Task: estimate the r2SCAN+rVV10 result for V3Se5 in P-1, No. 2.
Answer: volume 20 Å³ per atom